| Formula | Space group | Theory | Remark | Formation energy [eV/atom] |
|---|---|---|---|---|
| PtCoAl4 | I422, tetragonal | MACE-MPA-0 (machine-learned potential) | - | -0.57 |
| HfTi2N2O | I4mm, tetragonal | LAK | doubtful: it includes the strain energy of another functional's geometry | -2.02 |